Simulation summary

Ag6CdAl (space group P4/mmm, No. 123) / PBEsol / density of states within about 0.2 eV of the Fermi level: 0.302 states/eV per atom
silicon dioxide (space group Ia-3d, No. 230), +1.5% biaxial strain in the (111) plane, other dimensions held / DD-PBE0 / theoretical band gap: 10.55 eV; vs measured: unstrained SiO2 (amorphous, fused silica): band gap = 9.0 eV (298 K)
Ni2GaSnAl (space group Cm, No. 8) / optB88-vdW (remark: doubtful: it includes the strain energy of another functional's geometry) / energy relative to the P2/m order: -12.04 meV/atom
ordered Hg0.2Zn0.8S (space group I-4, No. 82) / r2SCAN / energy of formation: -0.82 eV/atom
C6H6In2F2O4 (space group P-1), at 1 GPa / HSE06+D3 / volume: 10.5 Å³/atom
Ge5Si4C3 (space group Pm, No. 6), +3.6% shear strain between [001] and [010] / MS2 / density of states within about 0.4 eV of the Fermi level: 0.063 states/eV per atom
Sr2Au4AgSn3 (space group P-4m2, No. 115), +2% biaxial strain in the (001) plane / HSE06 / volume: 25.1 Å³/atom
NpGa6 (space group P4/mmm) / PBEsol / energy of formation: 0.74 eV/atom